Computed values

r2SCAN linear response predicts that Ba2CrOsO6 (P63/mmc) has a spin-wave bandwidth (linear response) of 164 meV, a linear-response Curie–Weiss temperature ΘCW of -797 K and a magnon velocity from linear response of 51.8 km/s. r2SCAN linear response gives LuFeO3 (lutetium iron oxide) (#161) a spin-wave bandwidth (linear response) of 98 meV, a linear-response Curie–Weiss temperature ΘCW of -791 K and a magnon velocity from linear response of 34.6 km/s. r2SCAN linear response predicts that FeThAsN (#129) has a spin-wave bandwidth (linear response) of 294 meV, a linear-response Curie–Weiss temperature ΘCW of -1080 K, a magnon velocity from linear response of 103.9 km/s and a molecular-field Néel point from a linear-response calculation of 547 K. r2SCAN linear response predicts that LiCu3O4 (lithium copper oxide) (#65) has a spin-wave bandwidth (linear response) of 344 meV, a linear-response Curie–Weiss temperature ΘCW of -225 K and a magnon velocity from linear response of 134.4 km/s. r2SCAN linear response gives RbMnP (P4/nmm) a spin-wave bandwidth (linear response) of 136 meV and a linear-response Curie–Weiss temperature ΘCW of -2278 K. r2SCAN linear response gives MoI2Cl (#63) a spin-wave bandwidth (linear response) of 125 meV, a linear-response Curie–Weiss temperature ΘCW of -276 K and a magnon velocity from linear response of 59.6 km/s. r2SCAN linear response predicts that KTiTe2 (potassium titanium telluride) (#160) has a spin-wave bandwidth (linear response) of 580 meV, a linear-response Curie–Weiss temperature ΘCW of 649 K and a molecular-field Néel point from a linear-response calculation of 651 K. r2SCAN linear response predicts that Li2Mg2Mn3As4 (lithium magnesium manganese arsenide) (#121) (transition: Néel) has a spin-wave bandwidth (linear response) of 164 meV. r2SCAN linear response predicts that K2NiPdF6 (potassium nickel palladium fluoride) (#123) has a spin-wave bandwidth (linear response) of 358 meV, a linear-response Curie–Weiss temperature ΘCW of -658 K, a magnon velocity from linear response of 73.0 km/s and a molecular-field Néel point from a linear-response calculation of 899 K. r2SCAN linear response gives CuFeCr4S8 (copper iron chromium sulfide) (#216) a spin-wave bandwidth (linear response) of 91 meV, a linear-response Curie–Weiss temperature ΘCW of -359 K, a magnon stiffness (linear response) of 415 meV Å² and a TC^MFA (linear response) of 465 K. r2SCAN linear response predicts that BaFe2Te4 (I4/m) has a spin-wave bandwidth (linear response) of 200 meV, a linear-response Curie–Weiss temperature ΘCW of -1720 K and a magnon velocity from linear response of 92.8 km/s. r2SCAN linear response predicts that RbCoO2 (rubidium cobalt oxide) (#122) has a spin-wave bandwidth (linear response) of 193 meV, a linear-response Curie–Weiss temperature ΘCW of -1171 K and a magnon velocity from linear response of 58.7 km/s. r2SCAN linear response predicts that TiCl2 (C2/c) has a spin-wave bandwidth (linear response) of 215 meV, a linear-response Curie–Weiss temperature ΘCW of -218 K and a magnon velocity from linear response of 10.7 km/s. r2SCAN linear response gives PbBiFeSe4 (lead bismuth iron selenide) (#44) a spin-wave bandwidth (linear response) of 129 meV, a linear-response Curie–Weiss temperature ΘCW of -1004 K and a magnon velocity from linear response of 58.4 km/s. r2SCAN linear response predicts that K3Ni2F7 (I4/mmm) has a spin-wave bandwidth (linear response) of 91 meV, a linear-response Curie–Weiss temperature ΘCW of -340 K, a magnon velocity from linear response of 35.7 km/s and a molecular-field Néel point from a linear-response calculation of 335 K.